formula  symmetry  method  result
Fe$_{5}$Mn  P2/m, #10  MEAM (force field)  shear modulus (Hill average) 81.97 GPa; Young's modulus (Hill average) 210.7 GPa; Poisson's ratio (Hill average) 0.285; longitudinal speed of sound in a polycrystal 5.904 km/s; transverse speed of sound in a polycrystal 3.236 km/s; elastic Debye temperature 471.6 K
SrBaNF  R3m, #160  DFT-PBE  shear modulus (Hill average) 23.75 GPa; Young's modulus (Hill average) 61.00 GPa; elastic constant C11 99.19 GPa; elastic constant C12 30.21 GPa; elastic constant C13 24.94 GPa